We ran DFT (r2SCAN) on LiCuMn₃Se₄ (P4̄3m) and found that its formation enthalpy is -0.83 eV atom⁻¹. When ScNbO₃ (Cmc2₁) is calculated with DFT (r2SCAN), the formation enthalpy is -3.23 eV atom⁻¹. When Sn₂MoO₄ (Pbam) is calculated with r²SCAN+rVV10, the formation enthalpy is -1.71 eV atom⁻¹. When Cu₂CoScO₅ (Pna2₁) is calculated with r²SCAN+U, the formation enthalpy is -1.68 eV atom⁻¹. When Al₄SiC₂ (P3m1) is calculated with DFT (r2SCAN), the formation enthalpy is -0.07 eV atom⁻¹. When InGa5N4 (Cm) is calculated with DFT (r2SCAN), the formation enthalpy is -0.13 eV atom⁻¹. When PdC (F-43m) is calculated with r²SCAN+rVV10, the formation enthalpy is 1.23 eV atom⁻¹. When W3Be4B4 (Immm) is calculated with DFT (r2SCAN), the formation enthalpy is -0.21 eV atom⁻¹. When lithium gallium telluride (Pna2₁) is calculated with hybrid DFT (HSE06), the formation enthalpy is -0.75 eV atom⁻¹. We ran r²SCAN+U on MgScTaO5 (P21/c) and found that its formation enthalpy is -3.45 eV atom⁻¹. We ran DFT (r2SCAN) on Li₇O₃ (P3̄m1) and found that its formation enthalpy is -1.77 eV atom⁻¹. We ran DFT (r2SCAN) on ZnGeC (P2₁/c) and found that its formation enthalpy is 0.09 eV atom⁻¹. When LiMoO2 (Fd-3m) is calculated with r²SCAN+U, the formation enthalpy is -2.05 eV atom⁻¹. When CuSc₂O₄ (P2₁/c) is calculated with DFT (r2SCAN), the formation enthalpy is -2.92 eV atom⁻¹. We ran DFT (r2SCAN) on Li₂Ti₂NbN₅ (C2/c) (no spin) and found that its formation enthalpy is -1.40 eV atom⁻¹. We ran DFT (r2SCAN) on FeGa₂Al (P4₂nm) and found that its formation enthalpy is -0.14 eV atom⁻¹. We ran DFT (r2SCAN) on BaCrHfO₆ (P1̄) and found that its formation enthalpy is -2.90 eV atom⁻¹. We ran r²SCAN+rVV10 on BiCuInSe4 (R-3m) and found that its formation enthalpy is -0.44 eV atom⁻¹. When ZnZrTe₃ (P6₃/mmc) is calculated with r²SCAN+rVV10, the formation enthalpy is -0.68 eV atom⁻¹. When beryllium silicon nitride (P4̄m2) is calculated with DFT (r2SCAN), the formation enthalpy is -1.39 eV atom⁻¹. We ran DFT (r2SCAN) on SrW₅Si₃ (Pmma) and found that its formation enthalpy is -0.17 eV atom⁻¹. When yttrium scandate (R3c) is calculated with r²SCANh, the formation enthalpy is -3.86 eV atom⁻¹. We ran r²SCAN+rVV10 on MoS3 (P-1) and found that its formation enthalpy is -0.46 eV atom⁻¹. Experimentally, MoS3 (phase not stated) has a formation enthalpy of -61 kcal/mol, or -0.661 eV/atom (298 K). We ran DFT (r2SCAN) on In₃C (P2₁/c) and found that its formation enthalpy is 0.03 eV atom⁻¹. We ran DFT (r2SCAN) on EuPtTiTe₅ (C2/m) and found that its formation enthalpy is -0.91 eV atom⁻¹. When InThMo₂N₅ (P3) is calculated with DFT (r2SCAN), the formation enthalpy is -0.74 eV atom⁻¹. We ran DFT (r2SCAN) on SrGa₂Sn₃ (Pnma) and found that its formation enthalpy is -0.32 eV atom⁻¹. When Ga4Sn5O16 (C2/m) (no spin) is calculated with r²SCAN+rVV10, the formation enthalpy is -1.98 eV atom⁻¹. When LiPdH₃ (Pm3̄m) is calculated with DFT (r2SCAN), the formation enthalpy is -0.30 eV atom⁻¹. When B2 CoGa (Pm-3m) is calculated with DFT (r2SCAN), the formation enthalpy is -0.19 eV atom⁻¹. Experiment gives it a formation enthalpy of -71 kJ/mol, or -0.37 eV/atom (B2). When SrB₂O₃(OH)₂ (P2₁2₁2₁) (no spin) is calculated with r²SCAN+rVV10, the formation enthalpy is -2.37 eV atom⁻¹. When NiGaO₃ (P2₁/c) is calculated with r²SCAN+U, the formation enthalpy is -1.46 eV atom⁻¹.